Simulation summary

Q: What does r2SCAN give for rhombohedral Sn$_6$Si$_3$Ge in R3m (at 1.5 GPa)?
A: The length of lattice vector a is 4.310 Å, the unit-cell parameter c is 52.85 Å, the theoretical density is 5.092 g cm⁻³, the mean nearest-neighbor separation is 2.571 Å, the shortest Si–neighbor distance in the first coordination shell is 2.389 Å and the longest Si–neighbour distance in the first coordination sphere is 2.621 Å.